## Ni_Rh in Rh(111) (site depth 2.2 Å)
rev-vdW-DF2 results
height of Ni relative to the top atomic plane of the clean surface: -2.20 angstrom
shift of Ni from its lattice site: 0.04 angstrom
closest nickel–rhodium contact distance: 2.64 angstrom
Ni Bader charge: 0.21 e
largest atomic displacement in the host lattice: 0.06 angstrom